At the LDA level, rhombohedral VNbCSi (R3m) (-1.5% (0001) biaxial strain) shows a density of electronic states g(E) within roughly 0.2 eV on either side of the Fermi level of 0.937 states/eV per atom and a mean Fermi velocity ⟨vF⟩ of 3.308 10⁵ m/s.
According to PBEsol+D3(BJ), monoclinic indium gallium aluminum phosphide (InGa₂Al₃P₆) (Cm) (remark: doubtful: it includes the strain energy of another functional's geometry) has an E_form of -0.39 eV/atom.
According to HSE, a 2D sheet of CrOCl (biaxial strain ε∥ = +1.6%) has a calculated bandgap of 3.35 eV.
At the GFN1-xTB (tight binding) level, R8 Ge (R3̄) shows a density of electronic states g(E) within roughly 0.2 eV on either side of the Fermi level of 0.089 states/eV per atom.
At the HSE level, cubic gold indium chromium sulfide (AuInCr₄S₈) (F4̄3m) (ferromagnetic) shows a net magnetization of 0.86 Bohr magnetons per atom.
According to GGA-PBEsol, orthorhombic Ge₅SSe₂Te₂ (Imm2) has a lattice parameter a of 3.972 angstrom, a b lattice parameter of 5.702 angstrom, a lattice parameter c of 20.49 angstrom, a crystallographic density Dx of 5.786 g cm⁻³ and an average nearest-neighbor distance ⟨dNN⟩ of 2.679 angstrom.
At the GGA-PBEsol level, hexagonal hafnium molybdenum nitride (HfMoN₂) (P6̄m2) (-0.75% (0001) biaxial strain) shows a lattice parameter a of 2.955 angstrom, a lattice parameter c of 5.552 angstrom, a crystallographic density Dx of 11.96 g cm⁻³, an average nearest-neighbor distance ⟨dNN⟩ of 2.174 angstrom, a shortest center-to-vertex distance in the Hf coordination polyhedron of 2.254 angstrom and a largest Hf–ligand distance in the first coordination shell of 2.254 angstrom.
At the GGA-PBEsol level, Pb4Mg4S7Se (Cm) (+0.5% biaxial strain in the (100) plane) shows an average volume per atom of 27.0 Å^3/atom.
According to PBE+U, trigonal barium vanadium chromium oxide (Ba₅V₂Cr₃O₁₄) (P3m1) has a net magnetization of 0.25 Bohr magnetons per atom.
According to GGA-PBEsol, tetragonal GeSiO₄ (I4̄) (-1% uniaxial deformation along [100]) has a calculated bandgap of 4.62 eV.
At the r2SCAN+rVV10 level, monoclinic TaPtSe₂Te₂ (P2/m) (remark: doubtful: it includes the strain energy of another functional's geometry) shows an E_form of -0.39 eV/atom.
At the r2SCAN+D3(BJ) level, In3GaTe4 (P3m1) (-1% biaxial strain in the (0001) plane) shows a hole conductivity effective mass (directional harmonic mean) of 0.214 m₀, an elastic strain energy of 1.678 meV/atom and an average of the two in-plane principal stresses (tension taken as positive) of -0.752 GPa.
According to GGA-PBE, monoclinic tantalum niobium carbide (TaNb₂C₃) (C2/m) (C2/m ordered phase, 50% dissimilar pairs) has a density of electronic states g(E) within roughly 0.4 eV on either side of the Fermi level of 0.433 states/eV per atom.
According to GGA-PBE, orthorhombic Li₂PdP₂O₇ (Imma) (+0.75% uniaxial deformation along [100]) (remark: doubtful) has a hole conductivity effective mass (directional harmonic mean) of 1.404 m₀.
According to PET-OMat-S (machine-learned potential), Co2MoAl (Fm-3m) has an E_form of -0.20 eV/atom.
At the GGA-PBE level, trigonal copper aluminum gallium oxide (Cu₂AlGaO₄) (P3̄m1) shows an elastic constant C33 of 485.6 GPa, an elastic constant C44 of 33.80 GPa, a Poisson's ratio (Voigt–Reuss–Hill average) of 0.313, a longitudinal sound velocity vl (polycrystalline) of 6.724 km s⁻¹, a transverse acoustic velocity vT in polycrystalline form of 3.508 km s⁻¹ and a Debye temperature from elastic constants of 528.0 K.
According to MACE-MPA-0 (machine-learned potential), orthorhombic ZrGe₃O₈ (Pmmm) has an average volume per atom of 10.7 Å^3/atom.
According to PET-OMat-S+D3(BJ) (machine-learned potential), Cd3ZnS3Se (R3m) (+2.4% biaxial strain in the (10-10) plane) (remark: without LO-TO splitting) has a top zone-centre optical mode of 280 cm^-1.
At the GGA-PBE level, layered LiCoO₂ (R3̄m) (+3% biaxial strain parallel to (0001), zero out-of-plane strain) shows a lowest q = 0 optical phonon frequency ν_opt (minus sign if imaginary) of 172.3 cm^-1.
At the GGA-PBEsol level, a 2D sheet of nickel selenide (NiSe) (biaxial strain ε∥ = +1%) shows a density of electronic states g(E) within roughly 0.2 eV on either side of the Fermi level of 1.230 states/eV per atom, an elastic strain energy of 0.460 meV/atom and an average in-plane stress (tensile positive) of 0.364 N/m.
At the PET-OMAD-S (machine-learned potential) level, cubic AuLi₃ intermetallic (Pm3̄m) shows a B0 of 31 GPa.
According to PET-OMat-S (machine-learned potential), HfTiVN3 (P3m1) (+1.6% biaxial strain in the (10-10) plane) has an average volume per atom of 10.3 Å^3/atom.
At the HSE level, C40 WSi₂ shows a calculated bandgap of 0.46 eV. As measured, WSi2 (hexagonal, P6222) has a band gap of 0.4 eV (film, from temperature dependence of resistivity, resistivity versus temperature).
At the LDA level, WMo3Te8 (Imm2) (-2.4% uniaxial strain along [010]) shows a calculated bandgap of 0.60 eV.